Computed values

Zr2NiAl8 (P4/mmm), Co substituting for Ni, 1 in 4 by mBEEF (remark: doubtful: it includes the strain energy of another functional's geometry) → substitution energy E_sub 0.02 eV
Ba2Ag2AsSb (P-6m2), Te substituting for As, 1 in 4 by MACE-MPA-0 (machine-learned potential) → substitution energy E_sub -0.57 eV
tetragonal HfTiTa2Ge2 (hafnium titanium tantalum germanide) (I4mm, no. 107), Pb incorporated on the Ta sublattice, 1 in 10 by SOGGA (remark: doubtful: it includes the strain energy of another functional's geometry) → substitution energy E_sub 2.76 eV
tetragonal intermetallic NbRh2Pt (P4/mmm, no. 123), Ti incorporated on the Nb sublattice, 1 in 8 by r2SCAN+SOC (remark: doubtful: it includes the strain energy of another functional's geometry) → substitution energy E_sub -0.81 eV